Simulation summary

r2SCAN run on RaIrSb (space group P213) finished: energy of formation = -0.70 eV per atom
HSE06 run on monoclinic BaPtH₄ (space group P2₁/c) finished: calculated least direct gap = 3.74 eV